Simulation summary

one adsorbed Al atom at a B-type step (triangular microfacet) of Al(111) with an alternating Al–Mn step edge | transition-state theory on RPBE with PBEsol's prefactor (remark: the same calculation in r2SCAN+rVV10 missed its lab check on barriers; the added element's arrangement is assumed; only a scale, as the barrier is under 3 kT) | exchange rate per path for step descent at 25 °C: 1e+11 s⁻¹ | exchange rate per path for step descent at 100 °C: 1.6e+11 s⁻¹ | exchange rate per path for step descent at 250 °C: 2.6e+11 s⁻¹ | exchange rate per path for step descent at 400 °C: 3.5e+11 s⁻¹
Rh monomer at an A step (square microfacet) on Au(111) | transition-state theory on RPBE with r2SCAN+rVV10's prefactor (remark: the same calculation in r2SCAN+rVV10 missed its lab check on barriers; the adatom is metastable, as it's lower once it enters or rearranges the surface; the prefactor is assumed, and may be tenfold off; only a scale, as the barrier is under 3 kT) | exchange rate per path for step descent at 25 °C: 1e+12 s⁻¹ | exchange rate per path for step descent at 100 °C: 1.2e+12 s⁻¹ | exchange rate per path for step descent at 250 °C: 1.3e+12 s⁻¹ | exchange rate per path for step descent at 400 °C: 1.4e+12 s⁻¹
Hf monomer at an A step (square microfacet) on Pt(111) | transition-state theory on RPBE with PBEsol's prefactor (remark: the same calculation in r2SCAN+rVV10 missed its lab check on barriers; the adatom is metastable, as it's lower once it enters or rearranges the surface; the prefactor is assumed, and may be tenfold off; only a scale, as the barrier is under 3 kT) | exchange rate per path for step descent at 25 °C: 7.3e+11 s⁻¹ | exchange rate per path for step descent at 100 °C: 9.2e+11 s⁻¹ | exchange rate per path for step descent at 250 °C: 1.2e+12 s⁻¹ | exchange rate per path for step descent at 400 °C: 1.4e+12 s⁻¹
a single Zn adatom at a close-packed step of Ag(100) | transition-state theory on PBEsol with r2SCAN+rVV10's prefactor (remark: the same calculation in r2SCAN+rVV10 missed its lab check on barriers; the prefactor is assumed, and may be tenfold off) | exchange rate per path for step descent at 25 °C: 170000 s⁻¹ | exchange rate per path for step descent at 100 °C: 5.3e+06 s⁻¹ | exchange rate per path for step descent at 250 °C: 2.6e+08 s⁻¹ | exchange rate per path for step descent at 400 °C: 2.3e+09 s⁻¹
Pt/Ti(0001) (single adatom, B step, triangular microfacet) | transition-state theory on r2SCAN+rVV10 with PBEsol's prefactor (remark: this method missed its lab check on barriers; the prefactor is assumed, and may be tenfold off) | exchange rate per path for step descent at 25 °C: 5.4e+06 s⁻¹ | exchange rate per path for step descent at 100 °C: 7.2e+07 s⁻¹ | exchange rate per path for step descent at 250 °C: 1.4e+09 s⁻¹ | exchange rate per path for step descent at 400 °C: 7e+09 s⁻¹
Co monomer at an A step (square microfacet) on Zr(0001) | transition-state theory on PBEsol (remark: the same calculation in r2SCAN+rVV10 missed its lab check on barriers; functionals disagree on its spin; the prefactor is assumed, and may be tenfold off) | exchange rate per path for step descent at 25 °C: 1.6e+07 s⁻¹ | exchange rate per path for step descent at 100 °C: 1.9e+08 s⁻¹ | exchange rate per path for step descent at 250 °C: 3.1e+09 s⁻¹ | exchange rate per path for step descent at 400 °C: 1.5e+10 s⁻¹
Cr monomer at an A step (square microfacet) on Co(0001) | transition-state theory on r2SCAN+rVV10 with RPBE's prefactor (remark: this method missed its lab check on barriers; functionals disagree on its spin; the prefactor is assumed, and may be tenfold off) | exchange rate per path for step descent at 25 °C: 540000 s⁻¹ | exchange rate per path for step descent at 100 °C: 1.1e+07 s⁻¹ | exchange rate per path for step descent at 250 °C: 3.5e+08 s⁻¹ | exchange rate per path for step descent at 400 °C: 2.4e+09 s⁻¹
Nb/Pd(111) (single adatom, B step, triangular microfacet) | transition-state theory on r2SCAN+rVV10 with PBEsol's prefactor (remark: this method missed its lab check on barriers; the adatom is metastable, as it's lower once it enters or rearranges the surface; the slab's magnetism may be an artefact; the prefactor is assumed, and may be tenfold off) | exchange rate per path for step descent at 25 °C: 3.4e+10 s⁻¹ | exchange rate per path for step descent at 100 °C: 8.8e+10 s⁻¹
Ti/Ru(0001) (single adatom, B step, triangular microfacet) | transition-state theory on RPBE with PBEsol's prefactor (remark: the same calculation in r2SCAN+rVV10 missed its lab check on barriers; the prefactor is assumed, and may be tenfold off) | exchange rate per path for step descent at 25 °C: 1100 s⁻¹ | exchange rate per path for step descent at 100 °C: 93000 s⁻¹ | exchange rate per path for step descent at 250 °C: 1.4e+07 s⁻¹ | exchange rate per path for step descent at 400 °C: 2.3e+08 s⁻¹
single Al adatom at a close-packed step on vicinal Ni(100) | transition-state theory on RPBE (remark: the same calculation in r2SCAN+rVV10 missed its lab check on barriers; the prefactor is assumed, and may be tenfold off) | exchange rate per path for step descent at 25 °C: 140 s⁻¹ | exchange rate per path for step descent at 100 °C: 19000 s⁻¹ | exchange rate per path for step descent at 250 °C: 5.5e+06 s⁻¹ | exchange rate per path for step descent at 400 °C: 1.3e+08 s⁻¹
Zr/Hf(0001) (single adatom, B step, triangular microfacet) | transition-state theory on r2SCAN+rVV10 with PBEsol's prefactor (remark: this method missed its lab check on barriers; the slab's magnetism may be an artefact; the prefactor is assumed, and may be tenfold off) | exchange rate per path for step descent at 25 °C: 240000 s⁻¹ | exchange rate per path for step descent at 100 °C: 5.6e+06 s⁻¹ | exchange rate per path for step descent at 250 °C: 2e+08 s⁻¹ | exchange rate per path for step descent at 400 °C: 1.5e+09 s⁻¹